hybrid DFT (HSE06) gives Sr<sub>2</sub>FeNbO<sub>6</sub> (strontium iron niobate) [P4/mmm] a net magnetic moment μ of 0.50 μ_B/atom.
DFT (r2SCAN) gives AsGaInSb [R3m] an electronic density of states near the Fermi level (within about 0.2 eV) of 0.081 states/eV per atom.
DFT (r2SCAN) predicts that CoO<sub>3</sub>Zn<sub>2</sub> [Cm] has a highest spin magnetic moment among all atomic sites of 2.546 Bohr magnetons.
HSE06@PBE gives ordered Sn<sub>0.125</sub>Si<sub>0.875</sub> [P-43m] a calculated minimum direct band gap of 0.730 eV.
MACE-MPA-0 (machine-learned potential) predicts that N<sub>8</sub>Nb<sub>5</sub>Ti<sub>3</sub> [P2/m] (uniaxial [010] strain of -3%) has a mean atomic volume of 10.3 Å³ per atom.
DFT-PBEsol predicts that IrSiTi [Pnma] (uniaxial [010] strain of +3.6%) has a longest Si bond length in the first coordination shell of 2.746 Å and an avg. transverse strain ε<sub>T</sub> of -1.091 %.
r2SCAN+rVV10 predicts that Co<sub>9</sub>Ta<sub>2</sub>W [R3m] has a calculated energy gap of 0.00 eV.
DFT-PBEsol predicts that Fe<sub>3</sub>GaN [Pm-3m] (remark: doubtful: a missing or small moment may come from starting with too little spin, or none) has a bulk modulus B of 278 GPa.
DFT-PBEsol gives As<sub>3</sub>ReTa [Cm] a cell length a of 13.34 Å, a lattice constant b of 3.279 Å, a c-axis length of 9.598 Å, a crystal density of 11.36 g/cm3, an average distance from each atom to its closest neighbor of 2.526 Å and a cell angle beta (conventional cell) of 124.5 deg.
DFT (r2SCAN) predicts that Au<sub>4</sub>BiIn<sub>7</sub> [Amm2] has a mean atomic volume of 24.5 Å³ per atom.
DFT-PBEsol gives In3AlB2N6 [P31m] a calculated energy gap of 0.90 eV.
DFT (LDA) gives MoVSe4 [Pc] (remark: doubtful: it includes the strain energy of another functional's geometry) a formation energy of -0.35 eV/atom.